Computed values

Within MACE-MPA-0 (machine-learned potential), the ordered Mg<sub>0.2</sub>Zn<sub>0.8</sub>O (100) surface in I-4, No. 82 (10.8 Å film) is found to have a surface energy γ of 1.60 J m⁻².
The (010) surface of wolframite InTaO4 in P2/c (17.4 Å film) was studied in DFT (r2SCAN) (remark: doubtful: it includes the strain energy of another functional's geometry), where its surface energy γ equals 0.97 J m⁻².
Within DFT (PBEsol), the Ti<sub>6</sub>CN<sub>5</sub> (100) surface in C2/m, No. 12 (9.0 Å film) (remark: doubtful: it includes the strain energy of another functional's geometry) is found to have a surface energy γ of 3.01 J m⁻².
the ordered Mg<sub>0.5</sub>Zn<sub>0.5</sub>O (100) surface in Cmmm, No. 65 (15.7 Å film) was studied in DFT (PBE), where its surface energy γ equals 2.69 J m⁻².
In the lab, Ti (P63/mmc) shows a mean surface energy of 1.7 J/m². Within rev-vdW-DF2, the omega-Ti (10-10) surface (6.6 Å film) (remark: doubtful: it includes the strain energy of another functional's geometry) is found to have a surface energy γ of 2.63 J m⁻².
the ScCoSn (110) surface in Fmmm, No. 69 (4.6 Å film) was studied in SevenNet-0 (machine-learned potential), where its surface energy γ equals 0.99 J m⁻².
the α-WSi<sub>2</sub> (001) surface (7.8 Å film) was studied in DFT (PBE) (remark: doubtful: it includes the strain energy of another functional's geometry), where its surface energy γ equals 2.46 J m⁻².
Within DFT (PBE), the Pb<sub>4</sub>S<sub>2</sub>SeTe (11-20) surface in R3m, No. 160 (6.6 Å film) is found to have a surface energy γ of 0.38 J m⁻².
Within DFT (r2SCAN), the (100) surface of HfO2 in P42/nmc (5.3 Å film) is found to have a surface energy γ of 2.01 J m⁻².
The (11-20) surface of AlBN2 in R3m (14.2 Å film) was studied in PET-MAD-S 1.6 (machine-learned potential) (remark: doubtful: the cells may differ in a second way, such as a distortion that only some of them made, so their differences needn't come from the stated change), where its surface energy γ equals 0.70 J m⁻².
the Ge<sub>3</sub>C (11-20) surface in P3m1, No. 156 (3.6 Å film) was studied in DFT (PBE), where its surface energy γ equals 0.32 J m⁻².
Within PET-OMat-S (machine-learned potential), the (11-20) surface of Li2CdSiGe2 in R3m (8.7 Å film) is found to have a surface energy γ of 0.42 J m⁻².